Simulation summary

CsFeWCl₇ (P4₂/mmc) by r²SCAN+rVV10 -> net magnetization 0.00 Bohr magnetons per atom
copper gallium sulfide (Pna2₁) by DFT (PBE) -> theoretical density 4.27 g/cm³, formation energy with respect to competing phases 7 meV/atom, cohesive energy Ec 3.65 eV/atom; vs measured: CuGaS2 (chalcopyrite, I-42d): density 4.35 g/cm³